Simulation summary

* CaBePH (P4/nmm, #129): hybrid DFT (HSE06) calculated minimum direct band gap 1.83 eV, ρ_calc 2.40 g/cc, energy above the convex hull of competing phases 66 meV/atom
* Zn₂Ni(BF₄)₂F₆ (P3̄, #147): hybrid DFT (HSE06) calculated minimum direct band gap 3.49 eV